{"compound": "amorphous oxide with a metal composition of In:Ga:Zn = 2:3:1", "system": "O atom (bonded to 2 In and 1 Ga; 3.44 Å from the defect) at interstitial H (charge -1; as H on metal; nearest metals In at 1.9 Å, In at 1.9 Å, In at 2.8 Å, Ga at 3.0 Å and Ga at 3.1 Å)", "method": "r2SCAN meta-GGA", "remark": "such values missed their lab check; a learned potential made the glass; usually not the lowest form at this charge; includes a lasting rearrangement of the glass", "¹⁷O NMR quadrupolar coupling parameter C_Q [MHz]": 5.06, "ηQ": 0.51}